First-principles data

Calculations on the reaction Mo(N(CH3)2)2* + H* → Mo(N(CH3)2)* + HN(CH3)2* on Mo(111) with harmonic transition-state theory on optB88-vdW//rev-vdW-DF2 (remark: the same calculation in rev-vdW-DF2 missed its lab check on barriers) yield a log10(k$_{rev}$/s⁻¹) at 300 °C, per site at unit coverages of 7.9.
With harmonic transition-state theory on optB88-vdW//rev-vdW-DF2, we obtain for the reaction C2H5* → CH3CH* + H* on Si-terminated tetragonal WSi2(112) (remark: the same calculation in rev-vdW-DF2 missed its lab check on barriers; the surface itself rearranges; the barrier may be too low, as DFT didn't follow the whole path) a log10(k$_{rev}$/s⁻¹) at 300 °C, per site at unit coverages of 2.8.
Calculations on Me-amd ligand loss from AlH$_{2}$(Me-amd)* to give AlH$_{2}$* and Me-amd* on Al$_{3}$Sc(111) with Al/Sc termination (Me-amd: N,N'-dimethylacetamidinate) with harmonic transition-state theory on RPBE//rev-vdW-DF2 (remark: DFT didn't follow the whole path) yield a log10(k$_{rev}$/s⁻¹) at 300 °C, per site at unit coverages of 7.5 and a log10 γ at 300 °C, γ = reaction probability per gas-surface collision of -11.1.
With harmonic transition-state theory on RPBE//rev-vdW-DF2, we obtain for the reaction Zn(C2H5)(acac)* → Zn(acac)* + C2H5* on Cu(111) (acac: acetylacetonate) a log10(k$_{rev}$/s⁻¹) at 300 °C, per site at unit coverages of 10.6 and a log10 γ at 300 °C, γ = reaction probability per gas-surface collision of -10.3.
Calculations on splitting of chemisorbed CH$_{3}$CH(CH$_{3}$)CH$_{3}$ into adsorbed CH$_{3}$C(CH$_{3}$)CH$_{3}$ and a hydrogen adatom on Al-terminated RuAl(100) with harmonic transition-state theory on RPBE//rev-vdW-DF2 yield a log10(k$_{rev}$/s⁻¹) at 300 °C, per site at unit coverages of -0.4 and a log10 γ at 300 °C, γ = reaction probability per gas-surface collision of -20.7.
Calculations on *CH$_{3}$CCH → *CH$_{3}$CC + *H on theta-CuAl$_{2}$(001) (Al-terminated) with harmonic transition-state theory on rev-vdW-DF2 (remark: this method missed its lab check on barriers; the surface itself rearranges) yield a log10(k$_{rev}$/s⁻¹) at 300 °C, per site at unit coverages of 8.2.
Calculations on the step in which adsorbed AlH$_{3}$Br and adsorbed TiBr$_{3}$ react to give adsorbed TiHBr$_{3}$ and adsorbed AlH$_{2}$Br on Al-terminated Al$_{3}$Ti(110) with harmonic transition-state theory on RPBE//rev-vdW-DF2 (remark: no saddle was found on the path) yield a log10(k$_{rev}$/s⁻¹) at 300 °C, per site at unit coverages of 7.3.
Calculations on the reaction SiCl2I2* → SiCl2I* + I* on Si-terminated TiSi(210) (axes b < c < a) with harmonic transition-state theory on rev-vdW-DF2 (remark: this method missed its lab check on barriers; the barrier may be too low, as DFT didn't follow the whole path; it probably has a faster way to split) yield a log10(k$_{rev}$/s⁻¹) at 300 °C, per site at unit coverages of 4.6 and a log10 γ at 300 °C, γ = reaction probability per gas-surface collision of 0.0.
With harmonic transition-state theory on rev-vdW-DF2, we obtain for the reaction Co(CH2CHCH2)(CO)3* → Co(CH2CHCH2)(CO)2* + CO* on Co/Si-terminated CoSi(100) precovered with 3.8 CO per nm² (1.56 nm² cell) (remark: this method missed its lab check on clean surfaces' barriers; an adsorbed state may be short-lived; the barrier may be too high, as the path starts above the reactants' lowest state; an earlier saddle may be higher) a log10(k$_{rev}$/s⁻¹) at 300 °C, per site at unit coverages of -7.8.
Calculations on Si$_{2}$H$_{6}$* → SiH$_{3}$SiH$_{2}$* + H* on Si-terminated C54-TiSi$_{2}$(111) with 8.8 Br/nm² preadsorbed (slab cell with a surface area of 1.36 nm²) with harmonic transition-state theory on RPBE//rev-vdW-DF2 (remark: the surface itself rearranges; the layer rearranges into a higher form than its reference, and a lower one may exist; an adsorbed state may be short-lived; the layer has a lower arrangement that the search missed; the search may have missed a lower arrangement of the layer; may include a further rebuilding of the surface; the layer is metastable) yield a log10(k$_{rev}$/s⁻¹) at 300 °C, per site at unit coverages of 6.5.
Calculations on C$_{2}$H$_{6}$* → C$_{2}$H$_{5}$* + H* on Al/Rh-terminated RhAl(110) with harmonic transition-state theory on RPBE//rev-vdW-DF2 yield a log10(k$_{rev}$/s⁻¹) at 300 °C, per site at unit coverages of 9.0 and a log10 γ at 300 °C, γ = reaction probability per gas-surface collision of -11.9.
With harmonic transition-state theory on r2SCAN+rVV10//rev-vdW-DF2, we obtain for the elementary step *Al(CH$_{3}$)$_{3}$ + *RhF$_{6}$ → *Al(CH$_{3}$)$_{3}$F + *RhF$_{5}$ on the Rh(111) surface (remark: the same calculation in rev-vdW-DF2 missed its lab check on barriers; a bond is so stretched that an adsorbate may be little more than its pieces; a pose with a barely broken bond is lower; only an estimate, as no saddle converged; the slab's lower magnetic state isn't used; further bonds break past the saddle) a log10(k$_{rev}$/s⁻¹) at 300 °C, per site at unit coverages of -1.0.